Compound  Symmetry  System  Functional  Remark  Mean initial-state P 2p binding energy shift of 3 atoms at 2.8 Å from the defect centre, relative to the pristine crystal [eV]  Mean initial-state In 3d binding energy shift of 2 atoms at 3.1 Å from the defect centre, relative to the pristine crystal [eV]  In 3d binding energy shift relative to defect-free bulk in the initial-state approximation (single atom 3.6 Å from the defect centre) [eV]  Mean initial-state In 3d binding energy shift of 2 atoms at 4.1 Å from the defect centre, relative to the pristine crystal [eV]  Mean initial-state P 2p binding energy shift of 2 atoms at 4.2 Å from the defect centre, relative to the pristine crystal [eV]  P 2p BE(defective) − BE(pristine), initial state only, 2-atom mean for the lower-valued of 2 kinds of site at 4.4 Å from the defect centre [eV]
zinc-blende InP  F-43m  defect pair of a Be-for-In substitution and the P vacancy, charge 0  DFT-r2SCAN  such values missed their lab check, which had only other elements; one k-point can split like atoms by about 0.3 eV  -0.15  0.42  0.67  0.01  0.08  -0.06